{"formula": "C4 Hf2 Ta1 V1", "sg": "R-3m, #166", "xc": "DFT-HSE06", "density of states within about 0.4 eV of the Fermi level [states/eV per atom]": 0.260}
{"formula": "Au6 Pd1 Sn1", "sg": "P-6m2, #187", "xc": "DFT-HSE06", "density of states within about 0.4 eV of the Fermi level [states/eV per atom]": 0.256}
{"formula": "La2Rh4Ge3Si", "sg": "P-4m2", "case": "neutral Ge-on-Rh antisite (site 1 of 3), 40-atom cell", "xc": "vdW-DF3-opt2", "density of states within about 0.4 eV of the Fermi level [states/eV per atom]": 0.625}
{"formula": "S7 Se1 Sn2 Ta2", "sg": "P3m1, #156", "case": "substitutional antimony on the sulfur site (Sb_S) (site 1 of 7), site fraction 1/28", "xc": "optB88-vdW", "density of states within about 0.4 eV of the Fermi level [states/eV per atom]": 0.351}
{"formula": "corundum-type titanium(III) oxide", "sg": "R-3c, #167", "case": "substitutional gold on the titanium site (Au_Ti), 25% Au-doped", "xc": "DFT-HSE06", "remark": "doubtful: the run may have ended in a false, metastable or unconverged electronic or spin state", "density of states within about 0.4 eV of the Fermi level [states/eV per atom]": 0.317}
{"formula": "Ge1 In1 Zr4", "sg": "P4/mcc, #124", "xc": "DFT-HSE06", "density of states within about 0.4 eV of the Fermi level [states/eV per atom]": 0.653}
{"formula": "Fe5Ni4", "sg": "I4/mmm", "case": "Co substituting for Fe (next to 4 Fe and 8 Ni), 1 in 15", "xc": "DFT-PBEsol", "density of states within about 0.4 eV of the Fermi level [states/eV per atom]": 0.988, "spin polarisation near the Fermi level [%]": -44.22, "net spin moment of the cell [μB]": 45.42, "largest spin moment on one atom [μB]": 2.640}
{"formula": "Mn3GeC", "sg": "Pm-3m", "case": "Zn substituting for Ge, 1 in 7", "xc": "DFT-r2SCAN", "density of states within about 0.4 eV of the Fermi level [states/eV per atom]": 0.481, "spin polarisation near the Fermi level [%]": -41.15, "net spin moment of the cell [μB]": 73.33, "largest spin moment on one atom [μB]": 3.338}
{"formula": "Pd3B", "sg": "Pnma", "case": "Pt substituting for Pd (13-fold site), 1 in 24", "xc": "HSE03", "density of states within about 0.4 eV of the Fermi level [states/eV per atom]": 0.292}
{"formula": "Bi1 C1 Sc2 Y1", "sg": "P2/m, #10", "case": "substitutional antimony on the bismuth site (Sb_Bi), site fraction 1/6", "xc": "DFT-r2SCAN", "density of states within about 0.4 eV of the Fermi level [states/eV per atom]": 0.715}
{"formula": "Zr6RuBi2", "sg": "P31m", "xc": "DFT (LDA)", "density of states within about 0.4 eV of the Fermi level [states/eV per atom]": 0.953}
{"formula": "Nb6 Ta2 Ti1", "sg": "C2/m, #12", "case": "neutral tantalum vacancy (V_Ta), 36-site supercell", "xc": "DFT-HSE06", "density of states within about 0.4 eV of the Fermi level [states/eV per atom]": 1.102}
{"formula": "Ba2 Cu1 Ge1 Si2", "sg": "Fmmm, #69", "case": "neutral copper vacancy (V_Cu), 24-site supercell", "xc": "r2SCAN+SOC", "density of states within about 0.4 eV of the Fermi level [states/eV per atom]": 0.357}
{"formula": "In2 N4 Nb1 Ta1", "sg": "P-6m2, #187", "case": "substitutional carbon on the nitrogen site (C_N) (next to 3 In and 3 Nb), 6.25% C-doped", "xc": "LAK", "density of states within about 0.4 eV of the Fermi level [states/eV per atom]": 0.157}
{"formula": "Mo2 Ta1 Ti1", "sg": "P4/mmm, #123", "case": "substitutional zirconium on the tantalum site (Zr_Ta), site fraction 1/8", "xc": "DFT-r2SCAN", "density of states within about 0.4 eV of the Fermi level [states/eV per atom]": 1.212}
{"formula": "Hf5 Si3", "sg": "P63/mcm, #193", "xc": "r2SCAN+rVV10", "density of states within about 0.4 eV of the Fermi level [states/eV per atom]": 0.447}